First-principles data

At the r²SCAN level, N on O's site near the interface of amorphous Al2O3 on amorphous InGaZn4O7 (0.0 Å into the amorphous Al2O3 from interface 1, at a site bonded to 2 Al + 2 Zn) (remark: one site in one model; not converged with the cell's size; the same calculation in HSE06 missed its lab check) shows a defect effective U parameter centered on charge state 0 of -0.16 eV.